Calculated properties

With DFT-r2SCAN, we obtain for Zr3InC2 MAX phase a spectral reflectance R(λ) at 450 nm of 44 %, a spectral reflectance R(λ) at 550 nm of 49 %, a spectral reflectance R(λ) at 633 nm of 49 % and a spectral reflectance R(λ) at 650 nm of 48 %.
With DFT-r2SCAN, we obtain for Ca2In5Sn5 in P-1, #2 an average volume per atom of 27.5 A^3/atom.
Calculations on Ba3OsO6 in P-1, #2 with DFT-r2SCAN yield a heat of formation of -2.37 eV/atom.
With DFT-r2SCAN, we obtain for Ba3YB24 in P4/mmm, #123 (remark: metallic, and in good metals electrons carry most of the heat) a ratio of bulk to shear moduli (K/G) of 1.27, a vl of 8.80 km/s, a transverse acoustic velocity of 5.46 km/s, an average sound velocity of 6.01 km/s, a Debye temperature (ΘD) of 812 K and a minimum lattice thermal conductivity of 2.3 W/m-K.
With DFT-r2SCAN, we obtain for CsEu2F8 in Cmmm, #65 an average volume per atom of 16.3 A^3/atom.
With DFT-r2SCAN, we obtain for TmNiAl in P-62m, #189 a g(EF) of 0.70 per eV per atom.
Calculations on cuspidine-type Nd4Ga2O9 with DFT-r2SCAN yield a number of electrons in occupied 2p states per O atom of 4.9 and an occupied O 2p band center relative to the valence band maximum of -1.42 eV.
With r²SCAN+rVV10, we obtain for GdHBrF in R-3m an average Gd Bader charge of 2.08 e, an average H Bader charge of -0.62 e, an average Br Bader charge of -0.65 e and an average F Bader charge of -0.82 e.